Calculated properties

When a free-standing (100) film of 8 cation layers cut from anatase (I41/amd) TiO2 (2×1 cell, with 10 H2O taken up on each face per 72 Å² cell) is calculated with r2SCAN+rVV10 (remark: this method missed its lab check), the surface energy (mean of both faces, relative to the crystal and free H2O at 0 K) is -1.0 J/m2 and the energy change from the bare film (per H2O taken up, negative if favorable) is -0.887 eV.

When a free-standing (001) film of 6 cation layers cut from monoclinic (P21/c) ZrO2 (with 2 × (O added as a peroxide) on each face per 27 Å² cell) is calculated with r2SCAN+rVV10 (remark: not checked against measurements), the surface energy (mean of both faces, relative to the crystal and free O2 at 0 K) is 2.1 J/m2, the energy relative to the bulk monoclinic (P21/c) phase and free O2 at 0 K is 585.7 meV per cation, the energy change from the bare film (per O added as a peroxide, taking up O2, negative if favorable) is 0.228 eV, the magnitude of the difference between its faces' vacuum levels is 0.00 eV and the change in ionisation energy from the bare film (from the bulk band edge, mean of both faces) is 1.19 eV.

We ran one-shot HSE06 on r2SCAN+rVV10 orbitals and geometries on a freestanding Hf0.5Zr0.5O2 membrane with (111) faces and 5 cation layers, derived from the centrosymmetric Pbcn polymorph (indexed on a 4.9 × 5.7 × 5.2 Å cell, Hf and Zr in alternate planes, with 4 H2O taken up on each face per 48 Å² cell) (remark: the same calculation in r2SCAN+rVV10 missed its lab check) and found that its surface energy (mean of both faces, relative to the crystal and free H2O at 0 K) is -0.2 J/m2 and its energy change from the bare film (per H2O taken up, negative if favorable) is -1.148 eV.

When a freestanding (111)-oriented film of R3-phase HfO2 (5 cation layers thick) (indexed on a 5.1 × 5.1 × 5.1 Å cell, with 1 × (F⁻ added on the positive face and O replaced by F on the negative face) per 44 Å² cell) is calculated with one-shot HSE06 on r2SCAN+rVV10 orbitals and geometries (remark: not checked against measurements; it may have no barrier to the lower form; only metastable), the surface energy (mean of both faces, relative to the crystal and free HF and H2O at 0 K) is 0.5 J/m2 and the energy relative to the bulk monoclinic (P21/c) phase and free HF and H2O at 0 K is 342.5 meV per cation.

We ran one-shot HSE06 on r2SCAN+rVV10 orbitals and geometries on a free-standing rutile (P42/mnm) SnO2(100) slab with 6 cation layers (2×1 cell, with 1 × (O replaced by 2 Cl) on each face per 30 Å² cell) (remark: not checked against measurements) and found that its surface energy (mean of both faces, relative to the crystal and free HCl and H2O at 0 K) is 0.8 J/m2, its energy relative to the bulk rutile (P42/mnm) phase and free HCl and H2O at 0 K is 241.6 meV per cation, its energy change from the bare film (per O replaced by 2 Cl, taking up HCl and giving off H2O, negative if favorable) is -1.099 eV and its change in ionisation energy from the bare film (from the bulk band edge, mean of both faces) is 0.36 eV.

When a free-standing (110) film of 4 cation layers cut from rutile (P42/mnm) GeO2 (2×1 cell, with 1 NH3 taken up on each face per 36 Å² cell) is calculated with r2SCAN+rVV10 (remark: not checked against measurements), the surface energy (mean of both faces, relative to the crystal and free NH3 at 0 K) is 0.6 J/m2, the energy relative to the bulk rutile (P42/mnm) phase and free NH3 at 0 K is 177.6 meV per cation and the energy change from the bare film (per NH3 taken up, negative if favorable) is -1.759 eV.